scattering in proportion to the density of states in r2SCAN with spin-orbit coupling gives Tl2PdBr2Cl2 (space group Cmmm) a Seebeck coefficient with 10²¹ electrons per cm³ at 600 K, with scattering in proportion to the density of states of -31 μV/K and a Seebeck coefficient with 10²¹ holes per cm³ at 600 K, with scattering in proportion to the density of states of -36 μV/K. scattering in proportion to the density of states in r2SCAN with spin-orbit coupling predicts that TlAg3TiSe4 (space group P-43m) has a Seebeck coefficient with 10²¹ electrons per cm³ at 600 K, with scattering in proportion to the density of states of -84 μV/K and a Seebeck coefficient with 10²¹ holes per cm³ at 600 K, with scattering in proportion to the density of states of 83 μV/K. scattering in proportion to the density of states in r2SCAN with spin-orbit coupling predicts that CaCl2-type PtO₂ (temperature: 600, doping: 21) has a Seebeck coefficient with 10²¹ electrons per cm³ at 600 K, with scattering in proportion to the density of states of -217 μV/K and a Seebeck coefficient with 10²¹ holes per cm³ at 600 K, with scattering in proportion to the density of states of 171 μV/K. scattering in proportion to the density of states in r2SCAN with spin-orbit coupling gives Cs₃VSe₄ (space group I4̄3m) a Seebeck coefficient with 10²¹ electrons per cm³ at 600 K, with scattering in proportion to the density of states of -51 μV/K and a Seebeck coefficient with 10²¹ holes per cm³ at 600 K, with scattering in proportion to the density of states of 71 μV/K. Boltzmann transport with scattering in proportion to the density of states (r2SCAN's bands fitted to HSE06's, with spin-orbit coupling) gives CsNbN2 (space group Fd-3m) (temperature: 600, bands: hse06, doping: 21) a Seebeck coefficient with 10²¹ electrons per cm³ at 600 K, with scattering in proportion to the density of states of 2 μV/K and a Seebeck coefficient with 10²¹ holes per cm³ at 600 K, with scattering in proportion to the density of states of 92 μV/K. scattering in proportion to the density of states in r2SCAN with spin-orbit coupling predicts that gamma-PdCl₂ (space group P2₁/c) (temperature: 600, doping: 21) has a Seebeck coefficient with 10²¹ electrons per cm³ at 600 K, with scattering in proportion to the density of states of -32 μV/K and a Seebeck coefficient with 10²¹ holes per cm³ at 600 K, with scattering in proportion to the density of states of 38 μV/K. Boltzmann transport with scattering in proportion to the density of states (r2SCAN's bands fitted to HSE06's, with spin-orbit coupling) gives cubic double perovskite Ba₂MgWO₆ (temperature: 600, bands: hse06, doping: 21) a Seebeck coefficient with 10²¹ electrons per cm³ at 600 K, with scattering in proportion to the density of states of -95 μV/K and a Seebeck coefficient with 10²¹ holes per cm³ at 600 K, with scattering in proportion to the density of states of 209 μV/K. scattering in proportion to the density of states in r2SCAN with spin-orbit coupling gives K2Se2 (space group Cmce) (temperature: 600, doping: 21) a Seebeck coefficient with 10²¹ electrons per cm³ at 600 K, with scattering in proportion to the density of states of -40 μV/K and a Seebeck coefficient with 10²¹ holes per cm³ at 600 K, with scattering in proportion to the density of states of 33 μV/K. Boltzmann transport with scattering in proportion to the density of states (r2SCAN's bands fitted to HSE06's, with spin-orbit coupling) predicts that Li2MgH4 (space group Pbam) has a Seebeck coefficient with 10²¹ electrons per cm³ at 600 K, with scattering in proportion to the density of states of -3 μV/K and a Seebeck coefficient with 10²¹ holes per cm³ at 600 K, with scattering in proportion to the density of states of 16 μV/K. scattering in proportion to the density of states in r2SCAN with spin-orbit coupling predicts that NaLi3TiSe4 (space group P-43m) (temperature: 600, doping: 21) has a Seebeck coefficient with 10²¹ electrons per cm³ at 600 K, with scattering in proportion to the density of states of -166 μV/K and a Seebeck coefficient with 10²¹ holes per cm³ at 600 K, with scattering in proportion to the density of states of 142 μV/K. Boltzmann transport with scattering in proportion to the density of states (r2SCAN's bands fitted to HSE06's, with spin-orbit coupling) gives Tl2Pd3S4 (space group Fmmm) a Seebeck coefficient with 10²¹ electrons per cm³ at 600 K, with scattering in proportion to the density of states of -45 μV/K and a Seebeck coefficient with 10²¹ holes per cm³ at 600 K, with scattering in proportion to the density of states of 21 μV/K. scattering in proportion to the density of states in r2SCAN with spin-orbit coupling predicts that TiSe₃ (space group P2₁/m) (temperature: 600, doping: 21) has a Seebeck coefficient with 10²¹ electrons per cm³ at 600 K, with scattering in proportion to the density of states of -87 μV/K and a Seebeck coefficient with 10²¹ holes per cm³ at 600 K, with scattering in proportion to the density of states of 55 μV/K. Boltzmann transport with scattering in proportion to the density of states (r2SCAN's bands fitted to HSE06's, with spin-orbit coupling) gives Li₂PdH₄ (space group P4₂/mnm) (temperature: 600, bands: hse06, doping: 21) a Seebeck coefficient with 10²¹ electrons per cm³ at 600 K, with scattering in proportion to the density of states of -119 μV/K and a Seebeck coefficient with 10²¹ holes per cm³ at 600 K, with scattering in proportion to the density of states of 91 μV/K. scattering in proportion to the density of states in r2SCAN with spin-orbit coupling predicts that KNbCl₆ (space group I4̄) (temperature: 600, doping: 21) has a Seebeck coefficient with 10²¹ electrons per cm³ at 600 K, with scattering in proportion to the density of states of -162 μV/K and a Seebeck coefficient with 10²¹ holes per cm³ at 600 K, with scattering in proportion to the density of states of 168 μV/K.